## NiPd5 in C2/m
r2SCAN results
average distance from the Ni site to its 12 nearest neighbors: 2.727 Å

## Ni3Ag6In2 in C2/m
r2SCAN results
average distance from the Ni site to its 12 nearest neighbors: 2.819 Å